We ran r²SCAN on monoclinic Zn$_{2}$Pt$_{3}$O$_{8}$ [C2/m, #12] (temperature: 300) and found that its phonon mean-free-path at a normalised accumulated thermal conductivity of 0.5 at 300 K (Peierls–Boltzmann equation, r²SCAN) is 193.6 nm.
When BaY2Bi4Te2 [P4mm] is calculated with rev-vdW-DF2, the mass per unit volume is 7.85 g/cm³, the energy relative to competing phases is 103 meV atom⁻¹ and the electronic density of states at the Fermi level N(E$_{F}$) is 0.26 per eV per atom.
We ran r²SCAN on tetragonal Na$_{2}$BeTiO$_{4}$ [I$\bar{4}$, #82] and found that its ΔE$_{f}$ is -2.68 eV per atom.
When trigonal Tl$_{2}$BaTe$_{2}$ [P$\bar{3}$m1, #164] is calculated with HSE, the calculated energy gap is 1.91 eV.